## MoSi2-type Au₂Al, (100) surface, 11.7-Å-thick slab
WC results
remark: doubtful: it includes the strain energy of another functional's geometry
surface formation energy: 1.37 J m⁻²

## Sc₃Mn₂PdGe₃ (Amm2), (010) surface, 22.5-Å-thick slab
r2SCAN results
remark: not the ground state; doubtful
surface formation energy: 1.74 J m⁻²

## V₄CrMn₃ (P4/mmm), (110) surface, 10.1-Å-thick slab
GAM results
remark: doubtful: it includes the strain energy of another functional's geometry
surface formation energy: 3.65 J m⁻²

## TaNi₃ (R-3m), (0001) surface, 19.2-Å-thick slab
PBEsol results
surface formation energy: 2.44 J m⁻²

## Ag₂HgGeS₂Se₂ (Fmm2), (110) surface, 11.5-Å-thick slab
PBEsol results
surface formation energy: 0.43 J m⁻²

## HfTaGe (P4/nmm), (101) surface, 10.2-Å-thick slab
PET-MAD-S 1.6 (machine-learned potential) results
surface formation energy: 2.78 J m⁻²

## ordered Hf₁.₅Zr₀.₅Co (Pmc2₁), (110) surface, 11.4-Å-thick slab
PBEsol results
surface formation energy: 2.22 J m⁻²

## Mg₃YSc₃ (P6₃/m), (0001) surface, 7.8-Å-thick slab
PBEsol results
surface formation energy: 1.09 J m⁻²

## Sr3As2 (P-3m1), (0001) surface, 20.2 Å film
WC results
remark: doubtful: it includes the strain energy of another functional's geometry
surface formation energy: 0.51 J m⁻²

## Mg3Ge2 (P43212), (100) surface, 8.0 Å film
PBEsol results
surface formation energy: 0.71 J m⁻²

## Ir₂RhCo₃ (P3m1), (11-20) surface, 7.9-Å-thick slab
SOGGA results
remark: doubtful: it includes the strain energy of another functional's geometry
surface formation energy: 2.97 J m⁻²

## NbRu₃Ge₂ (P4/mmm), (110) surface, 6.3-Å-thick slab
PBEsol results
surface formation energy: 1.81 J m⁻²

## Hf₂TiCrC₄ (C2/m), (010) surface, 4.7-Å-thick slab
MACE-MPA-0 (machine-learned potential) results
surface formation energy: 2.97 J m⁻²

## Rh₂Ni₃ (R-3m), (10-11) surface, 8.9-Å-thick slab
r2SCAN results
surface formation energy: 2.39 J m⁻²

## Ta2CoSi2 (C2/m), (100) surface, 4.2 Å film
HSE06 results
remark: doubtful: it includes the strain energy of another functional's geometry
surface formation energy: 2.74 J m⁻²

## NpSb (Fm-3m), (001) surface, 9.2 Å film
r2SCAN results
surface formation energy: 0.40 J m⁻²

## ZnAs₂ (P4₃2₁2), (001) surface, 19.3-Å-thick slab
PBEsol+U results
remark: doubtful: it includes the strain energy of another functional's geometry
surface formation energy: 0.41 J m⁻²

## Ga₂AlAsTe₃ (Cm), (010) surface, 4.1-Å-thick slab
r2SCAN results
surface formation energy: 0.32 J m⁻²

## Ti₃In (Pmmn), (001) surface, 10.5-Å-thick slab
r2SCAN+rVV10 results
remark: doubtful: it includes the strain energy of another functional's geometry
surface formation energy: 1.88 J m⁻²

## Na₅HCl₄ (R-3m), (11-20) surface, 7.8-Å-thick slab
r2SCAN-L results
remark: doubtful: it includes the strain energy of another functional's geometry
surface formation energy: 0.36 J m⁻²

## SrPtH₄ (Immm), (001) surface, 7.0-Å-thick slab
PBEsol results
surface formation energy: 0.26 J m⁻²

## Al5P4As (Cm), (010) surface, 3.9 Å film
PBEsol results
surface formation energy: 0.78 J m⁻²

## KCl₃ (P-1), (001) surface, 7.6-Å-thick slab
MACE-MPA-0 (machine-learned potential) results
surface formation energy: 0.01 J m⁻²

## In₃NP₂ (Cmc2₁), (110) surface, 3.8-Å-thick slab
PBEsol results
surface formation energy: 0.54 J m⁻²